the Mo2WTa3 (010) surface [Amm2] (8.0 Å film) was studied in EAM (force field), where its surface energy σ equals 2.52 J/m^2.
A sheet of ZrPtSe2Te2 [Pm] (2 layers) was studied in vdW-DF-cx, where its N(E) within ~0.2 eV of EF equals 0.175 states/eV per atom.
Within MS2, SnGeSSe [R3m] is found to have a calculated widest gap in the density of states around EF of 0.364 eV and a calculated ε(lowest unoccupied) − ε(highest occupied) of 0.364 eV.
Within r2SCAN+D3(BJ), Heusler Zn2AuCu [Fm-3m] (remark: doubtful: it includes the strain energy of another functional's geometry) is found to have a mixing energy relative to CuZn and AuZn in the Pm-3m structure of 10.26 meV per atom.
Within MACE-MPA-0+D3(BJ) (machine-learned potential), CdSe [P4/nmm] is found to have a C44 of 14.06 GPa.
A substitutional Hf impurity at the Ti site (next to 3 Ge and 7 Si) in ordered TiGe0.5Si1.5 [C2] (1 in 12) was studied in DFT-PBE, where its N(E) within ~0.4 eV of EF equals 0.360 states/eV per atom.
Within DFT-PBEsol, a substitutional Mo impurity at the Nb site in niobium monoarsenide [I4_1md] (10% Mo) is found to have a unit cell dimension a of 3.433 Å, a lattice parameter c of 11.53 Å, a ⟨dNN⟩ (dopant site, 6-fold coordination) of 2.579 Å and a lattice volume change on a per-atom basis of -0.886 %.
Within DFT-PBEsol, the ZrHfSrBaO6 (100) surface [I-4] (11.7 Å film) (remark: doubtful: it includes the strain energy of another functional's geometry) is found to have a surface energy σ of 1.25 J/m^2.